Simulation summary

formula  symmetry  case  method  result
rhombohedral In$_4$GaN$_2$Sb$_3$  R3m, #160  -  r2SCAN meta-GGA  density of states N(E) averaged over approximately E$_F$ ± 0.2 eV 0.177 states/eV per atom
tetragonal BaCo$_2$Ge$_2$  I4/mmm, #139  on the lattice of CaCo2Ge2  SOGGA  density of states N(E) averaged over approximately E$_F$ ± 0.2 eV 0.575 states/eV per atom
monoclinic Ba$_4$PtP  P2/m, #10  -1% biaxial strain in the (010) plane  rSCAN  density of states N(E) averaged over approximately E$_F$ ± 0.2 eV 0.636 states/eV per atom
tetragonal Ta$_3$FeRh$_2$  P4/mmm, #123  on the lattice of Hf3FeRh2  DFT-LDA  density of states N(E) averaged over approximately E$_F$ ± 0.2 eV 1.168 states/eV per atom; spin polarisation of the electronic states near the Fermi level 17.75 %; max. atomic spin moment m$_s$ 1.512 μ_B
hexagonal BaPtTe  P-6m2, #187  -  LDA (VWN)  density of states N(E) averaged over approximately E$_F$ ± 0.2 eV 0.197 states/eV per atom
tetragonal BaCuAlSi$_2$  I-4m2, #119  +0.8% uniaxial strain along [001]  DFT-LDA  density of states N(E) averaged over approximately E$_F$ ± 0.2 eV 0.247 states/eV per atom; ΔE vs. the undeformed cell 0.533 meV atom⁻¹; applied uniaxial stress (σ > 0 for tension) 0.792 GPa
tetragonal YGeS  P4/nmm, #129  -  HSE06 hybrid DFT  density of states N(E) averaged over approximately E$_F$ ± 0.2 eV 0.262 states/eV per atom
tetragonal BaCaAu$_2$  P4/mmm, #123  -  DFT (PBEsol)  density of states N(E) averaged over approximately E$_F$ ± 0.2 eV 0.712 states/eV per atom; VRH shear modulus G 18.40 GPa; Young's modulus (Voigt–Reuss–Hill average) 48.70 GPa; C$_{11}$ 62.41 GPa; C$_{12}$ 35.14 GPa; C$_{13}$ 35.54 GPa